Formula & Space group & Functional & Result \\
\hline
tetragonal MoSi & P4/nmm & r2SCAN & Im ε$_{inter}$ at ħω = 3 eV 15; Im ε$_{inter}$ at ħω = 5 eV 16 \\
tetragonal TaRhCu$_{2}$ & I$\bar{4}$m2 & r2SCAN & Im ε$_{inter}$ at ħω = 0.5 eV 60; Im ε$_{inter}$ at ħω = 0.75 eV 45; Im ε$_{inter}$ at ħω = 1 eV 32; Im ε$_{inter}$ at ħω = 1.25 eV 29; Im ε$_{inter}$ at ħω = 1.5 eV 27; Im ε$_{inter}$ at ħω = 2 eV 23 \\